Au2 Mg1 S4 Si1 [I-42m] by HSE06 → calculated E_g 1.66 eV
Tl2CdGeO4 [I-4] by DD-RSH-CAM → calculated E_g 3.38 eV
C2 Ca1 O6 Sn1 [R-3] by SevenNet-l3i5 (machine-learned potential) → atomic volume 13.7 Å³ per atom
Al5 Co2 Ni2 Rh1 [P4/mmm] by HISS → calculated E_g 0.00 eV